First-principles data

clean (0001) surface of ruthenium, reaction C3H8N* + H2O → NMe3 + OH* at a full inhibitor layer of trimethylamine (bound by NMe3 → C3H8N* + ½ H2; 3.2 per nm²), 1.57 nm² periodic slab, gas held at 10 Pa
functional: transition-state theory on rev-vdW-DF2//r2SCAN+rVV10
remark: r2SCAN+rVV10 missed its lab check on layers' densities and losses
log10 kr (reverse reaction, kr in s⁻¹) at 250 °C: 5.8
Arrhenius desorption energy E_des of the gaseous product, T = 250 °C: 0.65 eV
log10 of the rate coefficient for desorption of the gaseous product in s⁻¹ at 250 °C: 11.2
log10 of the reactive sticking probability at 250 °C: -7.8

bare TiN(100), reaction Hf(MeCp)2Me2 → C14H19Hf* + H* (by C-H scission, on the surface's metal atoms; Hf(MeCp)2Me2 = dimethylbis(methylcyclopentadienyl)hafnium), 1.78 nm² cell, gas at 10 Pa
functional: transition-state theory on rev-vdW-DF2//r2SCAN+rVV10
remark: this method missed its lab check on sticking probabilities; other bonds change too
log10 kr (reverse reaction, kr in s⁻¹) at 250 °C: 3.8

clean (111) surface of copper, reaction CH3O3S* → CH3O2S* + O* at a full inhibitor layer of methanesulfonic acid (bound by MeSO3H → CH3SO3* + ½ H2; 5.4 per nm²), surface cell area 1.48 nm²
functional: transition-state theory on rev-vdW-DF2//r2SCAN+rVV10
remark: r2SCAN+rVV10 missed its lab check on layers' densities and losses; other bonds change too; the products may lie far above their lowest places; with estimated vibrations
log10 kr (reverse reaction, kr in s⁻¹) at 250 °C: 5.6

amorphous HfO2 with 6.7 OH/nm², reaction O-H* + HfI4 → O-HfI3* + HI at a full inhibitor layer of bis(dimethylamino)dimethylsilane (bound by SiMe2(NMe2)2 + H* → SiC4H12N* + C2H7N; 1.7 per nm²), less one molecule per cell,, 1.19 nm² periodic slab, gas held at 10 Pa
functional: transition-state theory on HSE06-D3(BJ)//r2SCAN+rVV10
remark: not checked against measurements; from a constrained structure, not a true saddle; one patch of a glass that a learned potential made; other bonds change too; the top may be a constrained point on the way into the layer; with estimated vibrations
log10 kr (reverse reaction, kr in s⁻¹) at 250 °C: 2.3

clean (110) surface of tungsten, reaction Hf(NMe2)4 → C8H23HfN4* + H* (by C-H scission; Hf(NMe2)4 = tetrakis(dimethylamido)hafnium) at a full inhibitor layer of pinacolborane (bound by HBpin → BC6H12O2* + ½ H2; 2.7 per nm²), 1.48 nm² periodic slab, gas held at 10 Pa
functional: transition-state theory on optB88-vdW//r2SCAN+rVV10
remark: not checked against measurements; a product has no bond to the surface, and might desorb; with estimated vibrations
log10 kr (reverse reaction, kr in s⁻¹) at 250 °C: -0.5